We ran PBEsol on a triangular Ti_15 island on the (0001) face of hexagonal titanium (Ti) in #194 (6×6 cell, unreconstructed, 1 ML high in bulk stacking, all edges B steps (triangular microfacets)) and found that its energy lowering due to structural relaxation is 2.02 eV, its avg. in-island bond length ⟨d⟩ is 2.925 Å and its mean height ⟨h⟩ measured from the clean terrace is 2.15 Å.